Calculated properties

V$_{2}$Cr$_{2}$GaSe$_{8}$(110) (space group Imm2) (15.1 Å slab) was studied in r2SCAN meta-GGA, where its E$_{surf}$ equals 0.27 J m⁻².

A two-dimensional crystal of Hf$_{2}$TaSe$_{6}$ (space group R$\bar{3}$) (3L) was studied in r²SCAN+D3(BJ), where its energy of cleavage equals 0.41 J m⁻².

ScIr$_{2}$Ga$_{4}$ (space group R$\bar{3}$m) was studied in DFT-LDA, where its electronic density of states near the Fermi level (within about 0.4 eV) equals 0.457 states/eV per atom.

LaAuAl(100) (space group Imm2) (9.2 Å slab) was studied in r2SCAN meta-GGA, where its work function Φ equals 3.44 eV.

Within RS-DDH, an Ir$_{Mg}$ center in B1 MgSe (1 of 16 replaced) is found to have a calculated largest energy gap near the Fermi level of 1.616 eV, a calculated energy gap between occupied and unoccupied states of 0.000 eV, a cell spin magnetic moment of 1 μ_B and a maximum local spin moment of 0.604 μ_B. When undoped MgSe (zinc blende, F-43m) is measured, the band gap is 4.05 eV (300 K).

Within r²SCAN+rVV10, a V$_{Zn}^{0}$ center in Cd$_{3}$ZnSTe$_{3}$ (space group Amm2) (32-atom host supercell, chemical potentials taken from the elemental phases) is found to have an E$_{f}$ of 2.01 eV.

Within BLYP, MgAg$_{2}$SnS$_{4}$ (space group P$\bar{4}$2m) is found to have a calculated largest energy gap near the Fermi level of 0.740 eV and a calculated energy gap between occupied and unoccupied states of 0.740 eV.

Zr substituting for Sc in a sheet of ScOBr (1 in 8) was studied in DFT (PBEsol) (remark: doubtful), where its cell spin magnetic moment equals 0.333 μ_B and its maximum local spin moment equals 0.117 μ_B.

Fe$_{6}$Co$_{5}$NiPt$_{2}$ (space group Amm2) was studied in DFT (PBEsol), where its density ρ equals 11.03 g/cm3, its mean nearest-neighbour distance equals 2.430 Å, its a-axis length equals 3.943 Å, its unit-cell parameter b equals 3.943 Å, its c equals 20.89 Å and its mean interatomic distance between cobalt and its 8 nearest neighbouring atoms equals 2.458 Å.

Within HSE06@PBE, Pb$_{2}$CdS$_{3}$(100) (space group Immm) (8.0 Å slab) is found to have an ionization potential of 5.10 eV.

Within HISS, Li$_{2}$TlCl$_{3}$(010) (space group Immm) (10.2 Å slab) is found to have an electron affinity of 2.40 eV.

Ru substituting for Fe in MnFe3 (space group P63/mmc) (1 in 18) was studied in AM05, where its electronic density of states near the Fermi level (within about 0.4 eV) equals 1.183 states/eV per atom, its cell spin magnetic moment equals 0.000 μ_B and its maximum local spin moment equals 0.001 μ_B.

Within HSE06 hybrid DFT, a V$_{Bi}^{0}$ center (12-fold site) in Au$_{3}$Bi$_{5}$Sb (space group P31m) (simulation box of 27 atoms) is found to have an electronic density of states near the Fermi level (within about 0.4 eV) of 0.416 states/eV per atom.

Within r²SCAN+SOC, a neutral Ru interstitial in BaRu2Ge2 (space group Fddd) (30-atom cell, from the pure elements) (remark: doubtful: it includes the strain energy of another functional's geometry) is found to have an E$_{f}$ of 2.71 eV.

Within PBEsol+SOC, the (11-20) surface of IrCo2Pt (space group R-3m) (5.3 Å film) is found to have an electronic density of states near the Fermi level (within about 0.2 eV) of 1.549 states/eV per atom, a maximum local spin moment of 1.949 μ_B and a maximum absolute local orbital moment of 0.094 μ_B.

SrAl$_{2}$O$_{4}$ (space group C2) was studied in GAM, where its bulk modulus B equals 80 GPa.

Within PET-OMat-S (machine-learned potential), Hf$_{6}$Ga$_{2}$N (space group Fm$\bar{3}$m) is found to have a bulk modulus B of 132 GPa.

Within r2SCAN meta-GGA, Ca$_{2}$Ti$_{3}$O$_{8}$(110) (space group C2/m) (10.4 Å slab) is found to have an electron affinity of 2.92 eV.

The (100) surface of Ag5F4Br (space group I4/m) (11.7 Å film) was studied in HSEsol, where its ionization potential equals 6.31 eV.

Within vdW-DF-C09, Ta substituting for Mn in MnGa4 (space group R-3m) (1 in 6) (remark: doubtful: it includes the strain energy of another functional's geometry) is found to have a substitution energy E$_{sub}$ of 0.71 eV.

TiPt$_{2}$Cu(110) (space group P4/mmm) (11.4 Å slab) was studied in optB88-vdW, where its electronic density of states near the Fermi level (within about 0.2 eV) equals 0.399 states/eV per atom.

A C$_{S}$ center in 1T-NbS$_{2}$ (with 5.56% carbon) was studied in HSE06 hybrid DFT, where its electronic density of states near the Fermi level (within about 0.4 eV) equals 0.371 states/eV per atom.

Within DFT (PBEsol), TaMo$_{3}$CN(100) (space group Imm2) (4.3 Å slab) is found to have an E$_{surf}$ of 2.29 J m⁻².

V5W11 (space group P4/mmm) was studied in DFT (PBEsol), where its electronic density of states near the Fermi level (within about 0.4 eV) equals 0.503 states/eV per atom.

A V$_{Rh}^{0}$ center (next to 2 Pt and 10 Rh) in Rh$_{5}$Pt (space group P$\bar{6}$2m) (simulation box of 36 atoms) was studied in r2SCAN meta-GGA, where its average outward displacement of the defect's nearest neighbors equals -0.048 Å and its maximum displacement of a host atom from its unrelaxed position equals 0.062 Å.

Within HSE12+SOC, LaAg2Zn (space group R-3m) is found to have a calculated band gap of 0.00 eV.

A Se$_{S}$ center (3-fold site) in cubic Mo$_{4}$GaS$_{8}$ (with 12.5% selenium) was studied in HSE12s, where its cell spin magnetic moment equals 1 μ_B and its maximum local spin moment equals 0.264 μ_B.

The (10-10) surface of Cu5Al (space group P-62m) (15.3 Å film) was studied in HSE06 hybrid DFT, where its electronic density of states near the Fermi level (within about 0.2 eV) equals 0.257 states/eV per atom.

Within r2SCAN meta-GGA, a Sc$_{Y}$ center (site 2 of 2) in Y$_{3}$Pd$_{12}$In (space group P4/mmm) (1 of 6 replaced) is found to have an a-axis length of 4.067 Å, a c of 16.15 Å, a ⟨d$_{NN}$⟩ (dopant site, 12-fold coordination) of 2.841 Å and a relative change in volume per atom of -1.090 %.

A thin (100)-oriented layer of HfGe$_{2}$ (with a thickness of about 8 Å) was studied in r2SCAN meta-GGA, where its work function Φ equals 4.64 eV.

Within r2SCAN meta-GGA, Nb$_{6}$WMo$_{5}$(001) (space group Immm) (6.8 Å slab) is found to have an E$_{surf}$ of 2.82 J m⁻².

InGa$_{2}$AlO$_{6}$(001) (space group C2/c) (5.2 Å slab) was studied in DFT-LDA, where its electron affinity equals 5.63 eV.